DFT results

When a substitutional Sc impurity at the Ca site in Sr<sub>3</sub>Ca<sub>2</sub>Sb<sub>3</sub> (P6<sub>3</sub>/mcm) (1-in-8 replacement) is calculated with DFT (r2SCAN), the D(E) averaged from about 0.4 eV below to about 0.4 eV above E<sub>F</sub> is 0.408 states/eV per atom.